Simulation summary

HISS predicts that extra O atom at an interstitial site near the amorphous SiO2/amorphous InGaZnO4 interface (in a-InGaZnO4, 5.7 Å from interface 1, bonded to 1 In, 1 O and 1 Zn for q = +2, to 2 Ga, 1 In and 1 Zn for q = -2) (remark: one site in one model; includes a wider rearrangement of the stack; the defect moves or rebonds away from this site; not converged with the cell's size; its depth differs with its charge; the same calculation in HSE06 missed its lab check) has a (0/-2) charge transition level above the VBM of amorphous InGaZnO4 of 2.44 eV.
r2SCAN gives nitrogen on the oxygen site near the interface of a-Al2O3 on a-InGaZnO4 (site with 2 In and 2 Zn neighbors in amorphous InGaZnO4, 1.8 Å away from interface 2) (remark: one site in one model; the glass itself may hold the carrier; includes a wider rearrangement of the stack; not converged with the cell's size; an unsure charge correction; the same calculation in HSE06 missed its lab check) a (+5/+4) charge transition level above the VBM of amorphous InGaZnO4 of 1.10 eV and a (+4/-1) charge transition level above the VBM of amorphous InGaZnO4 of 1.19 eV.
HSE06 predicts that carbon on the oxygen site near the interface of a-HfO2 on a-InGaZnO4 (distance from interface 2 into the amorphous InGaZnO4: 3.7 Å) (remark: one site in one model; one charge is only metastable; includes a wider rearrangement of the stack; an unsure charge correction; this method missed its lab check) has a (+6/+5) charge transition level above the VBM of amorphous InGaZnO4 of 4.24 eV.